{"compound": "orthorhombic Pt3Ge2", "space_group": "Cmcm, orthorhombic", "system": "(100) face, 7.1 Å thin film", "method": "GGA-PBE", "DOS within ~0.2 eV of E_F [states/eV per atom]": 0.478}
{"compound": "orthorhombic AgPAsI", "space_group": "Pmm2, orthorhombic", "method": "GGA-PBEsol", "DOS within ~0.2 eV of E_F [states/eV per atom]": 0.370, "mean carrier speed at the Fermi energy [10⁵ m/s]": 7.023}
{"compound": "Ta4N5", "space_group": "I4/m", "system": "(001) surface, 4.3 Å film", "method": "GGA-PBE", "remark": "doubtful", "DOS within ~0.2 eV of E_F [states/eV per atom]": 0.139}
{"compound": "fluorite-type cobalt disilicide", "method": "GGA-PBEsol", "DOS within ~0.2 eV of E_F [states/eV per atom]": 0.354, "mean carrier speed at the Fermi energy [10⁵ m/s]": 7.314}
{"compound": "tetragonal VAu4", "space_group": "I4/m, tetragonal", "system": "(110) face, 9.2 Å thin film", "method": "GGA-PBE", "DOS within ~0.2 eV of E_F [states/eV per atom]": 0.868, "degree of spin polarisation around E_F [%]": 62.33, "highest spin moment of any atom [μB]": 2.133}
{"compound": "TaNi3", "space_group": "Pmmn", "method": "GGA-PBEsol", "DOS within ~0.2 eV of E_F [states/eV per atom]": 0.616}
{"compound": "D019 YAl3", "space_group": "P63/mmc", "system": "(0001) surface, 9.1 Å film", "method": "GGA-PBEsol", "DOS within ~0.2 eV of E_F [states/eV per atom]": 0.684}
{"compound": "C38-type manganese aluminum germanide", "system": "(001) face, 17.5 Å thin film", "method": "GGA-PBE", "DOS within ~0.2 eV of E_F [states/eV per atom]": 0.473, "degree of spin polarisation around E_F [%]": -15.28, "highest spin moment of any atom [μB]": 2.062}
{"compound": "rhombohedral dimolybdenum nitride", "space_group": "R-3m, rhombohedral", "method": "GGA-PBE", "DOS within ~0.2 eV of E_F [states/eV per atom]": 0.557, "mean carrier speed at the Fermi energy [10⁵ m/s]": 4.167}
{"compound": "Cr2GaC MAX phase", "space_group": "P63/mmc", "system": "(11-20) surface, 5.7 Å film", "method": "GGA-PBEsol", "remark": "doubtful", "DOS within ~0.2 eV of E_F [states/eV per atom]": 1.351}
{"compound": "MnFeGe4", "system": "(100)-oriented film, about 9 Å thick, with silicon in place of the outermost germanium", "method": "GGA-PBE", "DOS within ~0.2 eV of E_F [states/eV per atom]": 0.609, "degree of spin polarisation around E_F [%]": -21.21, "highest spin moment of any atom [μB]": 2.183}
{"compound": "HfWN2", "space_group": "P-6m2", "system": "(11-20) surface, 4.4 Å film", "method": "GGA-PBE", "DOS within ~0.2 eV of E_F [states/eV per atom]": 0.764}
{"compound": "Ti2CN", "space_group": "P-3m1", "method": "RPBE", "DOS within ~0.2 eV of E_F [states/eV per atom]": 0.421, "mean carrier speed at the Fermi energy [10⁵ m/s]": 3.753}
{"compound": "orthorhombic MnCoSi", "space_group": "Pnma", "system": "(010) surface, 3.6 Å film", "method": "GGA-PBEsol", "DOS within ~0.2 eV of E_F [states/eV per atom]": 0.834, "degree of spin polarisation around E_F [%]": -10.51, "highest spin moment of any atom [μB]": 3.093}
{"compound": "tetragonal LaPd2Ge2", "space_group": "I4/mmm, tetragonal", "system": "(100) face, 6.5 Å thin film", "method": "r²SCAN", "DOS within ~0.2 eV of E_F [states/eV per atom]": 0.817}
{"compound": "orthorhombic W3Re", "space_group": "Immm, orthorhombic", "method": "r²SCAN", "DOS within ~0.2 eV of E_F [states/eV per atom]": 0.581, "mean carrier speed at the Fermi energy [10⁵ m/s]": 6.477}